{"compound": "orthorhombic V3GaN", "space_group": "No. 63", "system": "neutral Ga monovacancy, 30-atom cell", "method": "r2SCAN", "mean outward displacement of first-shell atoms from the defect site [Å]": -0.088, "largest displacement of a host atom [Å]": 0.156}
{"compound": "orthorhombic WCr2BiO8", "space_group": "No. 65", "system": "neutral Cr monovacancy, 24-atom cell", "method": "PBEsol", "mean outward displacement of first-shell atoms from the defect site [Å]": 0.299, "largest displacement of a host atom [Å]": 0.478}
{"compound": "triclinic TaNb5As2P4", "space_group": "No. 1", "system": "neutral As monovacancy (site 1 of 2), 48-atom cell", "method": "r2SCAN", "mean outward displacement of first-shell atoms from the defect site [Å]": -0.004, "largest displacement of a host atom [Å]": 0.059}
{"compound": "Sc2ZnSnN4", "space_group": "Pm", "system": "neutral N vacancy (next to 3 Sc and 1 Sn), 32-atom cell", "method": "r2SCAN", "mean outward displacement of first-shell atoms from the defect site [Å]": -0.031, "largest displacement of a host atom [Å]": 0.165}
{"compound": "tetragonal Hf2VPtN", "space_group": "No. 123", "system": "neutral Pt monovacancy, 30-atom cell", "method": "r2SCAN", "mean outward displacement of first-shell atoms from the defect site [Å]": -0.001, "largest displacement of a host atom [Å]": 0.143}
{"compound": "orthorhombic BaPtAl2", "space_group": "No. 63", "system": "neutral Ba monovacancy, 32-atom cell", "method": "r2SCAN", "mean outward displacement of first-shell atoms from the defect site [Å]": -0.056, "largest displacement of a host atom [Å]": 0.368}
{"compound": "rhombohedral Zr6NO", "space_group": "No. 148", "system": "neutral Zr monovacancy, 32-atom cell", "method": "r2SCAN", "mean outward displacement of first-shell atoms from the defect site [Å]": 0.063, "largest displacement of a host atom [Å]": 0.093}
{"compound": "rhombohedral RbPt2Se3", "space_group": "No. 166", "system": "neutral Pt monovacancy (4-fold site), 24-atom cell", "method": "r2SCAN", "mean outward displacement of first-shell atoms from the defect site [Å]": 0.194, "largest displacement of a host atom [Å]": 0.368}